Calculated properties

Formula  Symmetry  Functional  Remark  ΔH_mix relative to Ta₂W₅ (C2/m) and Ta₂Re₅ (C2/m) [meV per atom]
WRe₄Ta₂  C2/m  r2SCAN+SOC  doubtful: it includes the strain energy of another functional's geometry  -38.82
W₂Re₃Ta₂  Cm  BEEF-vdW  doubtful: it includes the strain energy of another functional's geometry  -46.51
W₃Re₂Ta₂  Cm  HISS+SOC  doubtful: it includes the strain energy of another functional's geometry  -97.30